Compound; Symmetry; Functional; Average distance from Ta to its 7 nearest neighbors [angstrom]
YTaO4; P21; PBEsol; 2.060
Y₂TaNbO₈; P1; PBEsol; 2.058